Crystal  Space group  System  Method  Remark  Result
Ru(0001) with an ordered (2×2) adlayer of hcp-site O at θ = 1/4  -  reaction InMe3 → InMe2* + Me* (dissociative adsorption), 1.01 nm² simulation cell  r2SCAN+rVV10  this method missed its lab check on barriers; a barrierless path may exist; a higher saddle may lie on the way; the saddle covers only a later part of the step; the saddle may be that of another motion  activation barrier (from the start of the path) 0.08 eV; transition-state energy (relative to the separated reactants) -1.64 eV; overall barrier (largest rise from any state to a later one) 0.08 eV
(CH3)2NNH2* → CH3N(CH2)NH2* + H* on Co(0001)  -  -  RPBE//rev-vdW-DF2  not checked against measurements  reaction energy (each species adsorbed separately) 0.13 eV
germanium  Fd-3m  H interstitial at the 90° Shockley partial dislocation, Burgers vector 1/6⟨112⟩, line along ⟨110⟩, glide plane (111), core structure: glide set, with the single-period reconstruction, one defect per 16.1 Å of line  dielectric-dependent r2SCAN hybrid on r2SCAN geometries  the same calculation in r2SCAN missed its lab check in Si; the clean core has a lower form, which was corrected for; an electronic state is unsure  binding energy to the dislocation (positive if they attract, Fermi level at mid-gap, charge -1 at the core and +1 in the bulk) 0.97 eV
H interstitial in 4:1:1 (In:Ga:Zn) amorphous In-Ga-Zn oxide  -  174-atom supercell, sample 7, EF at the CBM, referenced to ½H2  r2SCAN  a learned potential made the glass; the activation energy is too high, to judge by measurements; corrected for the glass's own relaxation  lowest formation energy plus long-range migration barrier (charge +1) -0.42 eV